Computed values

formula  space group  functional  formation energy per atom [eV atom⁻¹]
Na2ZnGe2S6  Cc  OFR2  -0.76
Au₂Tm  I4/mmm  OFR2  -0.93